Calculated properties

With r2SCAN meta-GGA, we obtain for CaLaAgSi3 in Fmmm an electrons per atom (filled shells, Si 3p) of 3.2 and a band centre from the Fermi level (filled shells, Si 3p) of -3.15 eV.
With r2SCAN meta-GGA, we obtain for BaAg2In2 in Pnma an electrons per atom (filled shells, In 5p) of 2.5 and a band centre from the Fermi level (filled shells, In 5p) of -2.18 eV.
With r2SCAN meta-GGA, we obtain for Fe3Rh2Ir3 in Pmmm an electrons per atom (filled shells, Fe 3d) of 6.5, a band centre from the Fermi level (filled shells, Fe 3d) of -3.54 eV, an electrons per atom (filled shells, Rh 4d) of 8.3, a band centre from the Fermi level (filled shells, Rh 4d) of -3.09 eV, an electrons per atom (filled shells, Ir 5d) of 8.0 and a band centre from the Fermi level (filled shells, Ir 5d) of -3.38 eV.
With r2SCAN meta-GGA, we obtain for Al3Ga2Ag4 in P3m1, no. 156 an electrons per atom (filled shells, Ag 4d) of 9.8, a band centre from the Fermi level (filled shells, Ag 4d) of -5.38 eV, an electrons per atom (filled shells, Ga 4s) of 1.3, a band centre from the Fermi level (filled shells, Ga 4s) of -5.45 eV, an electrons per atom (filled shells, Ga 4p) of 2.0 and a band centre from the Fermi level (filled shells, Ga 4p) of -4.19 eV.
With r2SCAN meta-GGA, we obtain for Ca2Ga2GeO7 in P21 an electrons per atom (filled shells, Ge 4p) of 1.0, a band centre from the valence band top (filled shells, Ge 4p) of -3.68 eV, an electrons per atom (filled shells, O 2p) of 5.1 and a band centre from the valence band top (filled shells, O 2p) of -1.86 eV.
Calculations on Cu4Pt5Co in P4/mmm, no. 123 with r2SCAN meta-GGA yield an electrons per atom (filled shells, Co 3d) of 7.6, a band centre from the Fermi level (filled shells, Co 3d) of -2.80 eV, an electrons per atom (filled shells, Pt 5d) of 9.1, a band centre from the Fermi level (filled shells, Pt 5d) of -3.17 eV, an electrons per atom (filled shells, Cu 3d) of 9.7 and a band centre from the Fermi level (filled shells, Cu 3d) of -2.37 eV.
Calculations on UCrLiSe4 in Imma, no. 74 with r2SCAN meta-GGA yield an electrons per atom (filled shells, Cr 3d) of 4.7, a band centre from the Fermi level (filled shells, Cr 3d) of -2.77 eV, an electrons per atom (filled shells, U 6d) of 2.3, an electrons per atom (filled shells, U 5f) of 2.9, a band centre from the Fermi level (filled shells, U 5f) of -0.93 eV and an electrons per atom (filled shells, Se 4p) of 4.6.
With r2SCAN+U, we obtain for Pu4YO10 in I4/m, no. 87 an electrons per atom (filled shells, O 2p) of 4.7 and a band centre from the Fermi level (filled shells, O 2p) of -3.02 eV.
Calculations on Ni3MgLa2Sb4 in P-4m2, no. 115 with r2SCAN meta-GGA yield an electrons per atom (filled shells, La 5d) of 2.3, a band centre from the Fermi level (filled shells, La 5d) of -2.98 eV, an electrons per atom (filled shells, La 4f) of 0.2, a band centre from the Fermi level (filled shells, La 4f) of -1.72 eV, an electrons per atom (filled shells, Ni 3d) of 9.0 and a band centre from the Fermi level (filled shells, Ni 3d) of -1.93 eV.
With r2SCAN+rVV10, we obtain for TaZrTe4 in P-3m1, no. 164 an electrons per atom (filled shells, Zr 4d) of 3.0, a band centre from the Fermi level (filled shells, Zr 4d) of -2.82 eV, an electrons per atom (filled shells, Ta 5d) of 4.0, a band centre from the Fermi level (filled shells, Ta 5d) of -2.87 eV, an electrons per atom (filled shells, Te 5s) of 1.8 and a band centre from the Fermi level (filled shells, Te 5s) of -11.45 eV.
Calculations on Al2Sr3Sb4 in C2/m, no. 12 with r2SCAN+rVV10 yield an electrons per atom (filled shells, Al 3p) of 1.9, an electrons per atom (filled shells, Sb 5s) of 1.6, a band centre from the Fermi level (filled shells, Sb 5s) of -9.26 eV, an electrons per atom (filled shells, Sb 5p) of 4.3 and a band centre from the Fermi level (filled shells, Sb 5p) of -2.47 eV.
With r2SCAN+rVV10, we obtain for Bi4Zn3AgBa2 in P-4m2, no. 115 an electrons per atom (filled shells, Bi 6s) of 1.9, a band centre from the Fermi level (filled shells, Bi 6s) of -11.38 eV, an electrons per atom (filled shells, Bi 6p) of 4.3 and a band centre from the Fermi level (filled shells, Bi 6p) of -2.93 eV.
With r2SCAN+rVV10, we obtain for C7H7AgO3S in P2_1/c, no. 14 an electrons per atom (filled shells, O 2p) of 4.9, a band centre from the valence band top (filled shells, O 2p) of -4.01 eV, an electrons per atom (filled shells, S 3p) of 1.4 and a band centre from the valence band top (filled shells, S 3p) of -7.20 eV.
Calculations on Sr2Pb2EuCu3O8 in P4/mmm with r2SCAN+U yield an electrons per atom (filled shells, Eu 4f) of 6.3, a band centre from the valence band top (filled shells, Eu 4f) of -1.40 eV, an electrons per atom (filled shells, Cu 3d) of 9.3, a band centre from the valence band top (filled shells, Cu 3d) of -3.58 eV, an electrons per atom (filled shells, O 2p) of 5.1 and a band centre from the valence band top (filled shells, O 2p) of -2.86 eV.
Calculations on SnMg3Cs2As4 in Cm, no. 8 with r2SCAN+rVV10 yield an electrons per atom (filled shells, Cs 5p) of 6.0, a band centre from the valence band top (filled shells, Cs 5p) of -9.05 eV, an electrons per atom (filled shells, Sn 5s) of 1.3, a band centre from the valence band top (filled shells, Sn 5s) of -7.88 eV, an electrons per atom (filled shells, Sn 5p) of 2.3 and an electrons per atom (filled shells, As 4s) of 1.8.
With r2SCAN+U, we obtain for Co3Sr2O8 in P-1, no. 2 an electrons per atom (filled shells, Co 3d) of 6.9, a band centre from the valence band top (filled shells, Co 3d) of -3.36 eV, an electrons per atom (filled shells, O 2p) of 5.0 and a band centre from the valence band top (filled shells, O 2p) of -2.74 eV.
With r2SCAN meta-GGA, we obtain for BaCaGa4 in Immm an electrons per atom (filled shells, Ba 5p) of 5.9, a band centre from the Fermi level (filled shells, Ba 5p) of -13.36 eV, an electrons per atom (filled shells, Ga 4s) of 1.1, a band centre from the Fermi level (filled shells, Ga 4s) of -6.37 eV, an electrons per atom (filled shells, Ga 4p) of 2.6 and a band centre from the Fermi level (filled shells, Ga 4p) of -2.17 eV.
With r2SCAN meta-GGA, we obtain for Tm2Ni2In in Cmmm an electrons per atom (filled shells, Tm 5d) of 2.2, a band centre from the Fermi level (filled shells, Tm 5d) of -2.40 eV, an electrons per atom (filled shells, Ni 3d) of 8.9, a band centre from the Fermi level (filled shells, Ni 3d) of -1.97 eV, an electrons per atom (filled shells, In 5s) of 1.2 and a band centre from the Fermi level (filled shells, In 5s) of -5.82 eV.
Calculations on TaPd3Au4 in C2/m with r2SCAN meta-GGA yield an electrons per atom (filled shells, Ta 5d) of 3.8, a band centre from the Fermi level (filled shells, Ta 5d) of -3.32 eV, an electrons per atom (filled shells, Pd 4d) of 9.3, a band centre from the Fermi level (filled shells, Pd 4d) of -2.97 eV, an electrons per atom (filled shells, Au 5d) of 9.6 and a band centre from the Fermi level (filled shells, Au 5d) of -4.82 eV.
Calculations on C8H10Br3NO8Pb in P-1, no. 2 with r2SCAN+rVV10 yield an electrons per atom (filled shells, Pb 6p) of 0.9, a band centre from the valence band top (filled shells, Pb 6p) of -4.28 eV, an electrons per atom (filled shells, C 2p) of 2.4, a band centre from the valence band top (filled shells, C 2p) of -6.07 eV, an electrons per atom (filled shells, O 2p) of 4.8 and a band centre from the valence band top (filled shells, O 2p) of -4.81 eV.
With r2SCAN meta-GGA, we obtain for PdAgCl2F4 in P-1, no. 2 an electrons per atom (filled shells, F 2p) of 5.6 and a band centre from the Fermi level (filled shells, F 2p) of -3.28 eV.
With r2SCAN meta-GGA, we obtain for Bi3Zr5N in P6_3/mcm, no. 193 an electrons per atom (filled shells, N 2p) of 4.1 and a band centre from the Fermi level (filled shells, N 2p) of -4.88 eV.
Calculations on Al3Ta2Ti4C3 in C2/c, no. 15 with r2SCAN meta-GGA yield an electrons per atom (filled shells, C 2p) of 3.3 and a band centre from the Fermi level (filled shells, C 2p) of -4.00 eV.
With r2SCAN meta-GGA, we obtain for Ga4Cu3La2Ge in P-4m2, no. 115 an electrons per atom (filled shells, Ga 4s) of 1.2, a band centre from the Fermi level (filled shells, Ga 4s) of -6.39 eV, an electrons per atom (filled shells, Ga 4p) of 2.3, a band centre from the Fermi level (filled shells, Ga 4p) of -2.81 eV, an electrons per atom (filled shells, Ge 4s) of 1.3 and a band centre from the Fermi level (filled shells, Ge 4s) of -8.95 eV.